Simulation summary

Crystal & Symmetry & Case & Theory & Result & measured \\
\hline
Ni2Al & P2/m & - & r²SCAN & net moment 0.00 μB/atom & - \\
orthorhombic disilver trioxide (Ag$_{2}$O$_{3}$) & Fdd2 & NSP calculation & PBE & density 6.61 g/cm³; cohesive energy 2.86 eV/atom & Ag2O3 (Fdd2): density = 7.084 g/cm³ \\